compound; system; measured; method; ionization energy (IE) calculated with a semilocal XC functional [eV]; electron affinity E_ea calculated with a semilocal XC functional [eV]
3C-silicon carbide; (110) surface, atoms: as cut; SiC (cubic, F-43m): ionisation energy = 7 eV (photoemission threshold), electron affinity = 4 eV (300 K, electron photoemission); r2SCAN+rVV10; 6.10; 4.42